Crystal	Symmetry	Case	Method	Result
MgIrAs<sub>2</sub>Se<sub>6</sub>	#11	-	r²SCAN+rVV10	volume 22.0 Å³ per atom
UPt3	Pm-3m	-	r²SCAN	net moment 0.55 μB per atom
OsB	I41md	-	r²SCAN	volume 10.4 Å³ per atom
CoRh<sub>3</sub>Zn<sub>4</sub>	#229	double counting: fixed, bands: r2scan, kelvin: 600	r²SCAN+DMFT at 600 K with a fixed double counting	magnetic ions' share of the states at the poorer edge of the gap by DMFT, taken as 0 if there is no gap or a wide band sets it 0.00 %